Calculated properties

Formula, Space group, System, Method, Remark, Formation energy with Fermi level in mid gap [eV]
BaMo3O10, #14, "Vac_O center, at (0.11, 0.61, 0.66), Wyckoff 4e, for the growth condition that minimizes the defect's E_f", r2SCAN with HSE06 band edges, further charges may be stable, -0.26